First-principles data

Q: What does scalar-relativistic Hartree-Fock give for an isolated pair of neutral Ar and Te atoms (lowest electronic state found, spin-unrestricted) (remark: unlike r2SCAN's)?
A: The net number of unpaired spins (0.9 Å apart) is 0.00 and the net number of unpaired spins (2.4 Å apart) is 2.